Compound	System	Functional	Remark	Result
combined attack of HF and H$_3$O⁺ on a Si(OSiH$_3$)F$_2$-OSiH$_3$ cluster representing SiO$_2$ with Si–O bond rupture in aqueous medium	3 further explicit waters, etchant at 1 mol/L, its parts already together, associative path	PBE0-D3(BJ)/SMD//B3LYP-D4	this method missed its lab check	largest free energy barrier at 25 °C measured from the reactants or any preceding minimum 55.6 kJ mol⁻¹; log10 of the per-bond transition state theory rate in s⁻¹ at 25 °C with 1 M preformed etchant complex 3.1
the aqueous cleavage of the Ge-S bond of Ge(OH)3-SGeH3 (a cluster model of sulfur-passivated germanium) by H2O2 (keeping its O-O bond)	3 further explicit waters, etchant at 1 mol/L, associative path	PBE0-D3(BJ)/SMD//B3LYP-D4	this method missed its lab check	largest free energy barrier at 25 °C measured from the reactants or any preceding minimum 97.5 kJ mol⁻¹; lg(k/s⁻¹) per bond from Eyring theory at 25 °C and c(etchant) = 1 mol/L -4.3
TiF$_3$–OTi(OH)$_3$ + H$_3$O⁺(aq) (Ti–O acid hydrolysis, TiO$_2$ cluster model)	3 further explicit waters, etchant at 1 mol/L, hydrolysis	ωB97M-V/C-PCM//B3LYP-D4	this method missed its lab check; probably too high, as the hydronium must stay beside the bond; the metal has fewer neighbors than in many solids, so may react far more easily than its film; the metal may hold too few waters; ωB97M-V's barriers on metals are below measured ones; forms with a further bridge, which can be much lower, were left out	largest free energy barrier at 25 °C measured from the reactants or any preceding minimum 63.7 kJ mol⁻¹; lg(k/s⁻¹) per bond from Eyring theory at 25 °C and c(etchant) = 1 mol/L 1.6
HF-mediated Ge–Si bond hydrolysis in Ge(SiH$_3$)(OH)$_2$–SiH$_3$ (SiGe cluster model) in water	3 further explicit waters, etchant at 1 mol/L, an alternative to the lowest path found, direct path with no adduct	ωB97M-V/C-PCM//B3LYP-D4	this method missed its lab check; ωB97M-V's barriers for Ge and SiGe are far above those from measured etch rates	largest free energy barrier at 25 °C measured from the reactants or any preceding minimum 176.4 kJ mol⁻¹
reaction of F⁻(aq) with the low-k SiOCH model cluster Si(CH$_3$)(OH)$_2$-OSi(OH)$_3$ that breaks the Si–O bond	3 further explicit waters, etchant at 1 mol/L, associative path	ωB97M-V/SMD//B3LYP-D4	this method missed its lab check	largest free energy barrier at 25 °C measured from the reactants or any preceding minimum 59.8 kJ mol⁻¹; lg(k/s⁻¹) per bond from Eyring theory at 25 °C and c(etchant) = 1 mol/L 2.3; log10 k$_{Eyring}$ (second order, per bond, k in L mol⁻¹ s⁻¹, dilute limit, 25 °C) 2.3
reaction of OH⁻ with the cyclic SiF$_2$O(SiH$_2$O)$_2$ cluster in water (strained SiO$_2$ model, breaking the Si–O bond of SiF$_2$-O)	3 further explicit waters, etchant at 1 mol/L, associative path	r2SCAN-D4/SMD//B3LYP-D4	this method missed its lab check	largest free energy barrier at 25 °C measured from the reactants or any preceding minimum 28.6 kJ mol⁻¹; lg(k/s⁻¹) per bond from Eyring theory at 25 °C and c(etchant) = 1 mol/L 7.8
ring opening of Si(OH)$_2$O(SiH$_2$O) (a cluster model for strained SiO$_2$) by H$_3$PO$_4$ in water at the Si–O bond of Si(OH)$_2$-O	3 further explicit waters, etchant at 1 mol/L, associative path	LC-ωPBE-D3(BJ)/SMD//B3LYP-D4	this method missed its lab check	largest free energy barrier at 25 °C measured from the reactants or any preceding minimum 25.8 kJ mol⁻¹; lg(k/s⁻¹) per bond from Eyring theory at 25 °C and c(etchant) = 1 mol/L 8.3
the aqueous cleavage of the Si-N bond of SiF3-N(SiH3)2 (a cluster model of silicon nitride) by water (helped by H3PO4)	3 further explicit waters, etchant at 1 mol/L, associative path	r2SCAN-D4/SMD//B3LYP-D4	this method missed its lab check; a lower path may exist; ωB97M-V's Si-N barriers are far below those from measured etch rates	largest free energy barrier at 25 °C measured from the reactants or any preceding minimum 36.5 kJ mol⁻¹; lg(k/s⁻¹) per bond from Eyring theory at 25 °C and c(etchant) = 1 mol/L 6.4
F⁻ attack on a Ge(SiH$_3$)$_2$(OH)-SiH$_3$ cluster representing SiGe with Ge–Si bond rupture in aqueous medium	3 further explicit waters, etchant at 1 mol/L, associative path	ωB97M-V/SMD//B3LYP-D4	this method missed its lab check; ωB97M-V's barriers for Ge and SiGe are far above those from measured etch rates	largest free energy barrier at 25 °C measured from the reactants or any preceding minimum 142.2 kJ mol⁻¹; lg(k/s⁻¹) per bond from Eyring theory at 25 °C and c(etchant) = 1 mol/L -12.1; log10 k$_{Eyring}$ (second order, per bond, k in L mol⁻¹ s⁻¹, dilute limit, 25 °C) -12.1
aqueous cleavage of the Si-F bond of Si(OSiH3)(OH)2-F (a cluster model of fluorinated SiO2) by acid hydrolysis with H3O⁺	3 further explicit waters, etchant at 1 mol/L, associative path	DLPNO-CCSD(T)/CBS//B3LYP-D4 plus ωB97M-V/SMD solvation	this method missed its lab check; probably too high, as the hydronium must stay beside the bond	largest free energy barrier at 25 °C measured from the reactants or any preceding minimum 112.6 kJ mol⁻¹; lg(k/s⁻¹) per bond from Eyring theory at 25 °C and c(etchant) = 1 mol/L -6.9
aqueous oxidation of the Si-Si bond of Si(OH)-Si across the dimer of a nine-atom cage cut from Si(100) and capped with H (a cluster model of silicon) by HO2⁻	3 further explicit waters, etchant at 1 mol/L, multistep oxidation	ωB97M-V/C-PCM//B3LYP-D4	this method missed its lab check	largest free energy barrier at 25 °C measured from the reactants or any preceding minimum 34.5 kJ mol⁻¹; lg(k/s⁻¹) per bond from Eyring theory at 25 °C and c(etchant) = 1 mol/L 6.8
the aqueous cleavage of the Si-C bond of Si(CH3)3-CH3 (a cluster model of a low-k organosilicate) by acid hydrolysis with H3O⁺	3 further explicit waters, etchant at 1 mol/L, an alternative to the lowest path found, direct path with no adduct	ωB97M-V/C-PCM//B3LYP-D4	this method missed its lab check; probably too high, as the hydronium must stay beside the bond	largest free energy barrier at 25 °C measured from the reactants or any preceding minimum 166.8 kJ mol⁻¹
the aqueous cleavage of the Si-C bond of Si(OH)3-CH3 (a cluster model of a low-k organosilicate) by HF	3 further explicit waters, etchant at 1 mol/L, an alternative to the lowest path found, associative path	LC-ωPBE-D3(BJ)/SMD//B3LYP-D4	this method missed its lab check	largest free energy barrier at 25 °C measured from the reactants or any preceding minimum 172.2 kJ mol⁻¹
the aqueous cleavage of the Si-Ge bond of SiH(SiH3)2-GeH3 (a cluster model of SiGe) by water	3 further explicit waters, in pure water, an alternative to the lowest path found, associative path	ωB97M-V/SMD//B3LYP-D4	this method missed its lab check; ωB97M-V's barriers for Ge and SiGe are far above those from measured etch rates	largest free energy barrier at 25 °C measured from the reactants or any preceding minimum 134.4 kJ mol⁻¹
Si-Ge bond breaking by HF(aq) in SiGe modeled as a SiH(GeH$_3$)(OH)-GeH$_3$ cluster	3 further explicit waters, etchant at 1 mol/L, an alternative to the lowest path found, associative path	LC-ωPBE-D3(BJ)/SMD//B3LYP-D4	this method missed its lab check; a structure keeps a stray imaginary mode; ωB97M-V's barriers for Ge and SiGe are far above those from measured etch rates	largest free energy barrier at 25 °C measured from the reactants or any preceding minimum 94.1 kJ mol⁻¹
Si-O bond breaking by H$_3$PO$_4$(aq) in SiO$_2$ modeled as a SiF$_3$-OSi(OSiH$_3$)$_3$ cluster	3 further explicit waters, etchant at 1 mol/L, an alternative to the lowest path found, associative path	ωB97M-V/SMD//B3LYP-D4	this method missed its lab check	largest free energy barrier at 25 °C measured from the reactants or any preceding minimum 53.9 kJ mol⁻¹